First-principles data

tetradymite (Bi$_{2}$Te$_{2}$S); strained cells' levels (r2SCAN, without spin-orbit coupling); electron DP constant 4.8 eV
orthorhombic NiBe$_{2}$ (space group Fddd); r2SCAN; calculated band gap E$_{g}$ 0.0 eV